At the DFT (r2SCAN) level, Y3AgGa2 (P-3m1) shows a L* value of 78, an a* (CIELAB colour) of 1, a yellowness (b*) of -1 and a CIELAB chroma C* of 1.
At the DFT (r2SCAN) level, Ti3Fe4Al (P4/mmm) shows a L* value of 80, an a* (CIELAB colour) of -1, a yellowness (b*) of -2 and a CIELAB chroma C* of 2.
At the r2SCAN+rVV10 level, BaGa2Bi2 (I4/mmm) shows a L* value of 78, an a* (CIELAB colour) of -4, a yellowness (b*) of -5 and a CIELAB chroma C* of 6.
At the DFT (r2SCAN) level, Zr4GaGe7 (I-4m2) shows a L* value of 80, an a* (CIELAB colour) of 0.00, a yellowness (b*) of 0.00 and a CIELAB chroma C* of 1.